Simulation summary

With r2SCAN+SOC, we obtain for Pd_Ir in ScIr₂In (No. 123) (1/16 substitution) a density of states N(E) averaged over approximately EF ± 0.4 eV of 0.245 states/eV per atom. With DFT (r2SCAN), we obtain for a neutral Cu vacancy in Pd3CuO6 (R3) (40-atom cell) a density of states N(E) averaged over approximately EF ± 0.4 eV of 0.477 states/eV per atom. Calculations on Gd₃SnO (No. 21) with DFT (r2SCAN) yield a density of states N(E) averaged over approximately EF ± 0.4 eV of 0.699 states/eV per atom and a maximum atom-resolved spin moment of 7.135 μ_B. Calculations on Vac_Pt⁰ in CaPtZnAl₂ (No. 107) (calculated in a cell of 25 atoms) with DFT (r2SCAN) yield a density of states N(E) averaged over approximately EF ± 0.4 eV of 0.453 states/eV per atom. With hybrid DFT (HSE06), we obtain for V₉W (No. 11) a density of states N(E) averaged over approximately EF ± 0.4 eV of 1.161 states/eV per atom. With r2SCAN+rVV10, we obtain for Cd_Zn (12-fold site) in Sc₂Cu₂Zn₃ (No. 12) (1/12 substitution) a density of states N(E) averaged over approximately EF ± 0.4 eV of 0.559 states/eV per atom. With DFT (r2SCAN), we obtain for Al_Mg in MgIrP (No. 62) (1/8 substitution) a density of states N(E) averaged over approximately EF ± 0.4 eV of 0.304 states/eV per atom. Calculations on Sn_Ge (next to 5 Ge, 2 Nb and 3 Ti) in TiNb₂Ge₆ (No. 21) (1/24 substitution) with HISS yield a density of states N(E) averaged over approximately EF ± 0.4 eV of 0.241 states/eV per atom. Calculations on Mo_Ti⁰ (site 2 of 2) in Ti₂MoAl₅ (No. 123) (calculated in a cell of 32 atoms) with DFT (PBEsol) yield a density of states N(E) averaged over approximately EF ± 0.4 eV of 0.675 states/eV per atom. With DFT (PBEsol), we obtain for Ag_Al in Pt₂CuAl (No. 123) (1/8 substitution) a density of states N(E) averaged over approximately EF ± 0.4 eV of 0.273 states/eV per atom. Calculations on Sb_Nb in Ta₄NbCN₄ (No. 156) (1/4 substitution) with LAK yield a density of states N(E) averaged over approximately EF ± 0.4 eV of 0.287 states/eV per atom. Calculations on S substituting for Sb in BaZn2Sb2 (I4/mmm) (1 in 10) with BEEF-vdW yield a density of states N(E) averaged over approximately EF ± 0.4 eV of 0.164 states/eV per atom. Calculations on TiNbZn2 (P4/mmm) with hybrid DFT (HSE06) yield a density of states N(E) averaged over approximately EF ± 0.4 eV of 0.477 states/eV per atom. With hybrid DFT (HSE06), we obtain for Ba₃Cu₆SiGe₂ (No. 12) a density of states N(E) averaged over approximately EF ± 0.4 eV of 0.305 states/eV per atom and a mixing energy relative to BaCu₂Si and BaCu₂Ge in the R-3m structure of 0.524 meV atom⁻¹. Calculations on IrCu₂Al₄ (No. 65) with HSEsol yield a density of states N(E) averaged over approximately EF ± 0.4 eV of 0.177 states/eV per atom. With r2SCAN+rVV10, we obtain for Ni_Cu in TiIr₂Cu (No. 123) (1/8 substitution) a density of states N(E) averaged over approximately EF ± 0.4 eV of 0.702 states/eV per atom.